| Formula | Space group | Case | Functional | Remark | Result |
|---|---|---|---|---|---|
| SiWO4 | Cmmm | - | PBEsol | without LO-TO splitting | highest-frequency Γ mode without LO–TO splitting 887 cm⁻¹ |
| Ni4Si3Ge | Pm | -1.2% biaxial strain in the (010) plane | MACE-MPA-0 (machine-learned potential) | - | energy relative to the unstrained structure 1.323 meV/atom; average in-plane normal stress (+ tensile, − compressive) -1.397 GPa |
| ZrVN2 | P4/mmm | - | PBE | not the ground state | C12 193.6 GPa; C13 86.96 GPa; C33 510.4 GPa; C44 111.9 GPa; maximum site-projected spin moment 1.335 μB; Poisson's ratio (Voigt–Reuss–Hill average) 0.248 |
| Co3NiGeSi3 | Pm | - | PW91 | - | electronic DOS in a window of about ±0.2 eV centered on the Fermi energy 0.463 states/eV per atom |
| GeSi7 | P-43m | -1.2% biaxial strain in the (001) plane | PBE | - | density 2.716 g/cm3; mean nearest-neighbour (NN) spacing 2.368 Å; shortest Si–X distance (X in the first shell) 2.363 Å; d_max from Si to its first coordination shell 2.403 Å; relative change in the (001) interplanar spacing 0.888 % |
| GeSi5C5Sn | P3m1 | - | MACE-MPA-0 (machine-learned potential) | - | wavenumber of the lowest-lying optical phonon at the Brillouin zone centre (negative if imaginary) 66.55 cm⁻¹ |
| Co3NiSi8 | C2/m | +0.5% biaxial strain in the (001) plane | PBEsol | - | lattice parameter a 12.56 Å; unit-cell parameter b 3.781 Å; c lattice constant 6.486 Å; density 5.044 g/cm3; mean nearest-neighbour (NN) spacing 2.297 Å; shortest Ni–X distance (X in the first shell) 2.324 Å |
| TaVSn2S6TeSe | P3m1 | +1.6% biaxial strain in the (0001) plane | vdW-DF-cx | doubtful: it includes the strain energy of another functional's geometry | energy relative to the unstrained structure 13.72 meV/atom |
| Rb2BiPb3 | R-3m | - | r2SCAN | - | formation energy -0.3 eV/atom |
| InGaZnO4 | Imma | started as Imma (form 1) | PBEsol | - | formation energy -1.7 eV/atom |
| Ti3CoPd2Ge3 | Amm2 | +2% uniaxial strain along [001] | PET-MAD-S 1.6 (machine-learned potential) | - | average volume per atom 15 Å3/atom |
| ScGa2AlN4 | Pm | +1% uniaxial strain along [010] | PBE | doubtful | hole conductivity effective mass (directional harmonic mean) 2.977 m_0 |